DFT results

Ag2La3In in P4/mmm, on the lattice of Mg2La3In by DFT (PBEsol) (remark: doubtful: the average over energy may be far from the value at the Fermi level itself, and can even change the other way) => density of states within about 0.2 eV of the Fermi level 1.146 states/eV per atom
NbPt6Sn in P4/mmm by r2SCAN+SOC => density of states within about 0.2 eV of the Fermi level 0.620 states/eV per atom
TaRuO4 in Cmmm by DFT (PBEsol) => density of states within about 0.2 eV of the Fermi level 0.666 states/eV per atom, spin polarisation near the Fermi level -14.43 %, largest spin moment on one atom 0.140 μB
Ti2Rh2Co3Ni in Fmmm by mBEEF => density of states within about 0.2 eV of the Fermi level 0.742 states/eV per atom
CuAuSn in I4/mmm, +1% isotropic strain within the (001) plane by DFT (PBEsol) => density of states within about 0.2 eV of the Fermi level 0.296 states/eV per atom, energy relative to the unstrained cell 1.221 meV/atom, mean in-plane stress, positive in tension 0.979 GPa
MoNi in Pmma, +4.5% shear deformation between [001] and [100] by DFT (r2SCAN) => density of states within about 0.2 eV of the Fermi level 0.845 states/eV per atom, mean Fermi velocity 3.356 10⁵ m/s, energy relative to the unstrained cell 9.000 meV/atom, shear stress 4.873 GPa
TaNbSiC3 in P3m1 by DFT (r2SCAN) => density of states within about 0.2 eV of the Fermi level 0.442 states/eV per atom
Pb3MgPtTe5 in R3m by rev-vdW-DF2 => density of states within about 0.2 eV of the Fermi level 0.392 states/eV per atom
WTiSi3C5 in P3m1, -2.4% uniaxial strain parallel to [11-20] by SCAN+rVV10 (remark: doubtful: the cells may differ in a second way, such as a distortion that only some of them made, so their differences needn't come from the stated change) => density of states within about 0.2 eV of the Fermi level 0.218 states/eV per atom, energy relative to the unstrained cell 3.693 meV/atom, uniaxial stress, positive in tension -7.515 GPa
Hf6NiGe2 in P-62m, -1% uniaxial strain parallel to [0001] by DFT (r2SCAN) => density of states within about 0.2 eV of the Fermi level 0.752 states/eV per atom, energy relative to the unstrained cell 0.716 meV/atom, uniaxial stress, positive in tension -1.061 GPa
CaNi2Cd in R-3m, keeping the BaNi2Cd lattice by hybrid DFT (HSE06) => density of states within about 0.2 eV of the Fermi level 0.408 states/eV per atom, mean Fermi velocity 6.338 10⁵ m/s
Pt6AuMn in Fm-3m by AM05+SOC (remark: not the ground state; doubtful) => density of states within about 0.2 eV of the Fermi level 1.068 states/eV per atom
Al4P3Bi in R3m by r2SCAN+SOC => density of states within about 0.2 eV of the Fermi level 0.092 states/eV per atom
NiAsTe in Pmn21, keeping the NiAsSe lattice by DFT (r2SCAN) => density of states within about 0.2 eV of the Fermi level 0.452 states/eV per atom
ordered W1.5Mo0.5Co in Fmm2 by rSCAN => density of states within about 0.2 eV of the Fermi level 0.844 states/eV per atom
MgGaAl in I4mm by DFT (r2SCAN) => density of states within about 0.2 eV of the Fermi level 0.370 states/eV per atom, mean Fermi velocity 11.62 10⁵ m/s, Drude plasma energy (mean over directions) 9.842 eV, Drude plasma energy (in the basal plane) 10.46 eV, Drude plasma energy (along c) 8.464 eV, resistivity times mean free path, ρλ (mean over directions) 7.071 10⁻¹⁶ Ω m²
Mo3TiC2Sn2 in P3m1, on the lattice of Nb3TiC2Sn2 by TM => density of states within about 0.2 eV of the Fermi level 0.616 states/eV per atom
W2ZnSi3 in P4mm by hybrid DFT (HSE06) => density of states within about 0.2 eV of the Fermi level 0.476 states/eV per atom
Co2Ir in P-6m2, on the lattice of Ru2Ir by DFT-LDA => density of states within about 0.2 eV of the Fermi level 1.418 states/eV per atom, spin polarisation near the Fermi level -11.90 %, largest spin moment on one atom 1.762 μB
Pd5SnSe2 in I4/mmm, +1.5% biaxial strain in the (001) plane by optB88-vdW => density of states within about 0.2 eV of the Fermi level 0.480 states/eV per atom
W2SiGe in P2/m by vdW-DF2 => density of states within about 0.2 eV of the Fermi level 0.792 states/eV per atom, mean Fermi velocity 5.073 10⁵ m/s
AgAl5 in Pmmm by WC => density of states within about 0.2 eV of the Fermi level 0.371 states/eV per atom
TaN in P-62m by SCAN => density of states within about 0.2 eV of the Fermi level 0.090 states/eV per atom
ZrAuAl5 in P4/mmm by MS2 => density of states within about 0.2 eV of the Fermi level 0.430 states/eV per atom
monoclinic WP2, +3% isotropic strain within the (100) plane by r2SCAN+SOC => density of states within about 0.2 eV of the Fermi level 0.268 states/eV per atom
TiPdAl in P-62m by optB86b-vdW => density of states within about 0.2 eV of the Fermi level 0.763 states/eV per atom
W4VC5 in P-6m2 by HSEsol => density of states within about 0.2 eV of the Fermi level 0.219 states/eV per atom
YNi2GeAs in I4mm, keeping the YNi2GeP lattice by rSCAN => density of states within about 0.2 eV of the Fermi level 0.412 states/eV per atom
NiAs-type TiSe, +1% isotropic strain within the (11-20) plane by DFT (PBEsol) => density of states within about 0.2 eV of the Fermi level 0.543 states/eV per atom, energy relative to the unstrained cell 2.438 meV/atom, mean in-plane stress, positive in tension 2.420 GPa
Nb3Mo3NiAl in Pmm2 by DFT (r2SCAN) => density of states within about 0.2 eV of the Fermi level 1.163 states/eV per atom
Hf2Sn in P63/mmc by optB88-vdW (remark: doubtful) => density of states within about 0.2 eV of the Fermi level 0.439 states/eV per atom
W4Ti3 in R3m by DFT (r2SCAN) => density of states within about 0.2 eV of the Fermi level 0.931 states/eV per atom